As2 Sb2 Se3 Te3 (#8) / PBE+D3(BJ) / a: 6.966 Å / b-axis length: 4.027 Å / lattice constant c: 19.14 Å
Ni1 Pd3 (#15), (001) facet, 6.6 Å thick film / LDA / magnetic moment per atom: 0.47 μB per atom
Sb4Te3Se3 (P1), neutral Se vacancy (site 3 of 3), 30-atom cell, from the pure elements / PET-OMAD-S (machine-learned potential) / defect formation energy: 1.67 eV
B2 Fe1 Mn1 (#31), (100) facet, 7.4 Å thick film / PBEsol / density of states within about 0.2 eV of the Fermi energy: 0.496 states/eV per atom / near-E_F spin polarization: -55.37 % / largest atomic spin magnetic moment: 2.477 Bohr magnetons
BN, sheet / HSE06 / electron affinity (EA): 1.00 eV
Br3 Cd3 Cl5 Hg1 (#8), 2D slab, 1L / HSE06@PBE / calculated direct band gap: 3.877 eV
Hf1 N4 Ti3 (#65) / revPBE / calculated band gap: 0.00 eV
Cu2 O4 Zn1 (#70), neutral interstitial F atom, 28-atom supercell / PBE / total magnetic moment per cell: 1 Bohr magnetons / largest atomic spin magnetic moment: 0.353 Bohr magnetons
Cu1 Sn4 (#68) / PBE / bulk modulus B: 51 GPa
Zn2SeTe (P-4m2), Cd substituting for Zn, 1 in 16 / PBEsol / a: 4.166 Å / lattice constant c: 5.868 Å / mean dopant–neighbour distance over the 4 closest atoms: 2.694 Å / relative change in volume per atom: 1.356 %
Pt1 Y2 Zn1 (#123), (110) facet, 5.0 Å thick film / PBE / mean nearest-neighbor separation: 2.858 Å / distance between the top and bottom atomic planes of the slab: 2.535 Å / smallest interatomic separation: 2.798 Å
Th2Al (I4/mcm), (101) surface, 9.0 Å film / r²SCAN / calculated band gap: 0.00 eV [measured: bulk Th2Al (C16 (Al2Cu type), I4/mcm): band gap 0 eV (a metal, no gap)]
Ga1 S8 W4 (#216), (001) facet, 9.8 Å thick film / revPBE (remark: doubtful: it includes the strain energy of another functional's geometry) / specific surface energy: 0.34 J m⁻²
MgAl2O4 (magnesium aluminum oxide) (#160), Ge substituting for Al (6-fold site), 12.5% Ge substitution / PBEsol / a: 5.759 Å / lattice constant c: 14.21 Å / mean dopant–neighbour distance over the 6 closest atoms: 2.059 Å / relative change in volume per atom: 2.895 %
LiFeAs (lithium iron arsenide) (#129), (100) facet, 5.7 Å thick film / PBE / electron work function: 4.02 eV
O8 Si1 Sn3 (#71) / MACE-MPA-0+D3(BJ) (machine-learned potential) / bulk modulus B: 201 GPa